DFT results

* Sc₂Ni₂In [P4/mbm], (100) facet, 10.6 Å thick film: GGA-PBEsol (remark: doubtful) D(E) averaged from about 0.2 eV below to about 0.2 eV above EF 0.650 states/eV per atom
* AuNiSn, (001) thin film, approximately 12 Å thick, with In on the outermost Sn sites: GGA-PBEsol (remark: doubtful) D(E) averaged from about 0.2 eV below to about 0.2 eV above EF 0.679 states/eV per atom